First-principles data

When one Co atom on free-standing monolayer 1H-MoTe2 with O in place of one Te of the upper face (at its deepest site) is calculated with r2SCAN+rVV10, the shortest Co–Te interatomic distance is 2.52 angstrom.